DFT results

At the HSE06 level, Rb2Ba3Si4Te4O24 [R-3, #148] shows a theoretical band-gap energy of 5.25 eV.
According to DD-r2SCANH with spin-orbit coupling, K2ZnZrSeS3 [Cm, #8] has a theoretical band-gap energy of 2.28 eV.
According to r2SCAN, TaW4Sn [I4/mmm, #139] has a theoretical band-gap energy of 0.00 eV.
According to r2SCAN, Cu2PdAuO4 [Pnnm, #58] has a theoretical band-gap energy of 0.00 eV.
At the HSE06 level, Zn3In2F8 [C2/m, #12] shows a theoretical band-gap energy of 3.45 eV.
According to QSGW, MgBe2Te3 [Cmc2_1, #36] has a theoretical band-gap energy of 4.10 eV.
According to r2SCANh, BiRhTi4Sn14O40 [P1, #1] has a theoretical band-gap energy of 1.62 eV.
According to r2SCAN, LaNiAl [Pnma, #62] has a theoretical band-gap energy of 0.00 eV. Experimentally, LaNiAl (phase not stated) has a band gap of 0 eV (a metal, no gap).
According to r2SCAN, Cu3HfO4 [C2/m, #12] has a theoretical band-gap energy of 0.55 eV.
At the G0W0 with spin-orbit coupling level, indium mononitride (InN) [Pm-3n, #223] shows a theoretical band-gap energy of 0.69 eV. Experimentally, InN (P63mc) has a band gap of 0.7 eV (300 K, direct).
At the HSE06 level, GdAg8Cd3InSn3Te12S4 [Pm, #6] shows a theoretical band-gap energy of 0.67 eV.
At the HSE06 level, Ga(OH)F2 [Pnma, #62] shows a theoretical band-gap energy of 6.27 eV.
At the HSE06+D3 level, Re8Te8Se8AtCl31 [P1] shows a theoretical band-gap energy of 3.07 eV.
According to HSE06, K2Sr14Ge3Te9 [P1, #1] has a theoretical band-gap energy of 1.67 eV.
According to HSE06, KV2Mo2O8(AsO4) [P1] has a theoretical band-gap energy of 2.73 eV.
At the HSE06 level, Zr2SnO5 [C2/c, #15] shows a theoretical band-gap energy of 3.35 eV.
At the HSE06 level, sodium metabismuthate (NaBiO3) [P-1, #2] shows a theoretical band-gap energy of 2.63 eV. Experimentally, NaBiO3 (R-3) has a band gap of 2.53 eV.
At the HSE06 level, Au2SiS3 [Fmmm] shows a theoretical band-gap energy of 2.13 eV.
According to HSE06, BaGa4O7 [P312, #149] has a theoretical band-gap energy of 4.91 eV.
According to HSE06, Gd12Mg3Al10Si6O48 [R-3, #148] has a theoretical band-gap energy of 5.60 eV.
At the HSE06 level, titanium(II) fluoride (TiF2) [Pnma, #62] shows a theoretical band-gap energy of 2.38 eV.
At the HSE06 level, Y3SbO7 [Cmcm, #63] shows a theoretical band-gap energy of 4.86 eV.
According to r2SCAN, ScN [P63/mmc] has a theoretical band-gap energy of 0.06 eV. As measured, ScN (Fm-3m) has a band gap of 0.9 eV.
According to r2SCAN+rVV10, Ba2CaB2N4 [C2/m] has a theoretical band-gap energy of 2.54 eV.